Calculated properties

We ran r2SCAN ΔSCF on r2SCAN+rVV10 geometries on a C atom (in C6H20HfN3O3Sn; bonded to 3 H and N; C-N 1.47 Å; one of 2 alike) of the adsorbed product of the step Sn-O-H* + Hf(NMe2)4 → Sn-O-Hf(NMe2)3* + HNMe2 (earlier: SnCl4 binds at O-H and loses Cl as HCl, then H2O replaces the grafted group's Cl with OH, releasing HCl (three times)) on (101) face of alpha-cristobalite SiO2 carrying 4.9 hydroxyls per square nanometre as single silanols (at a coverage of 0.61/nm²) (remark: not checked against measurements; the product may have lower forms) and found that its shift of the carbon 1s binding energy from that of carbon bonded to 3 H and one N in tetrakis(dimethylamino)hafnium vapour is 0.64 eV, its carbon 1s chemical shift (initial-state part, relative to carbon bonded to 3 H and N in TDMAH vapour) is 1.22 eV and its final-state (FS) term of the C 1s CLS vs. C coordinated by 3 H and N in a free TDMAH molecule is -0.58 eV.